Task: estimate the r²SCAN-L result for Sc2AuIn (space group P4/mmm) (external pressure of 1 GPa).
Answer: electronic DOS in a window of about ±0.2 eV centered on the Fermi energy 0.759 states/eV per atom

Task: estimate the MS1 result for Sr2BaGa (space group P4mm).
Answer: electronic DOS in a window of about ±0.2 eV centered on the Fermi energy 0.701 states/eV per atom and Fermi-surface average of vF 3.351 10⁵ m/s

Q: What does r²SCAN+D3(BJ) give for TaPt2SSe5 (space group P3m1) (-1.6% biaxial strain in the (0001) plane)?
A: The electronic DOS in a window of about ±0.2 eV centered on the Fermi energy is 0.230 states/eV per atom, the strain energy per atom is 5.957 meV per atom and the avg. in-plane stress (+ = tension) is -2.820 GPa.

Task: estimate the DFT (PBEsol) result for L12 CoPt3 (biaxial ε∥ = -1.5%, (001) plane).
Answer: electronic DOS in a window of about ±0.2 eV centered on the Fermi energy 1.345 states/eV per atom, Fermi-surface average of vF 3.281 10⁵ m/s, spin polarization near the Fermi level -38.72 %, maximum site-projected spin moment 1.915 μB, strain energy per atom 7.183 meV per atom and avg. in-plane stress (+ = tension) -5.620 GPa
In the lab, unstrained CoPt3 (L1_2 ordered, Pm-3m) shows an ordered moment of 1.64 μB (for Co, bulk, chemically ordered, polarized neutron scattering).

Task: estimate the DFT (PBEsol) result for α-ThSi2-type LaGe2.
Answer: electronic DOS in a window of about ±0.2 eV centered on the Fermi energy 0.390 states/eV per atom, direction-averaged Drude plasma frequency 4.432 eV, bare in-plane plasma frequency ωp,ab 4.095 eV, intraband plasma frequency ωp (E ∥ c) 5.038 eV, directionally averaged resistivity–mean free path product 17.07 10⁻¹⁶ Ω m² and (ρλ)_ab 18.85 10⁻¹⁶ Ω m²

Task: estimate the DFT (r2SCAN) result for Ca2Pt3Cu (space group R-3m).
Answer: electronic DOS in a window of about ±0.2 eV centered on the Fermi energy 0.518 states/eV per atom, direction-averaged Drude plasma frequency 4.452 eV, bare in-plane plasma frequency ωp,ab 4.592 eV, intraband plasma frequency ωp (E ∥ c) 4.157 eV, directionally averaged resistivity–mean free path product 14.04 10⁻¹⁶ Ω m² and (ρλ)_ab 13.39 10⁻¹⁶ Ω m²

Task: estimate the hybrid DFT (HSE06) result for Hf3NbN4 (space group P-6m2).
Answer: electronic DOS in a window of about ±0.2 eV centered on the Fermi energy 0.292 states/eV per atom

Q: What does OFR2 give for Ta2WSiC4 (space group P3m1) (+1.6% biaxial (0001) strain at constant perpendicular cell length)?
A: The electronic DOS in a window of about ±0.2 eV centered on the Fermi energy is 0.509 states/eV per atom, the strain energy per atom is 8.590 meV per atom and the avg. in-plane stress (+ = tension) is 6.888 GPa.

Q: What does r²SCAN+D3(BJ)-ATM give for ScPdCuGe2 (space group I-4m2) (biaxial ε∥ = -3.6%, (001) plane)?
A: The electronic DOS in a window of about ±0.2 eV centered on the Fermi energy is 0.359 states/eV per atom, the strain energy per atom is 23.32 meV per atom and the avg. in-plane stress (+ = tension) is -6.596 GPa.

Q: What does DFT-LDA give for MnAu5 (space group P-62m)?
A: The electronic DOS in a window of about ±0.2 eV centered on the Fermi energy is 0.454 states/eV per atom, the spin polarization near the Fermi level is -31.74 % and the maximum site-projected spin moment is 3.836 μB.

Task: estimate the DFT (r2SCAN) result for Zn2SeTe (space group P4/mmm).
Answer: electronic DOS in a window of about ±0.2 eV centered on the Fermi energy 0.353 states/eV per atom and Fermi-surface average of vF 5.048 10⁵ m/s

Q: What does rSCAN give for YTiSe (space group P4/nmm)?
A: The electronic DOS in a window of about ±0.2 eV centered on the Fermi energy is 0.411 states/eV per atom, the spin polarization near the Fermi level is -38.37 % and the maximum site-projected spin moment is 0.734 μB.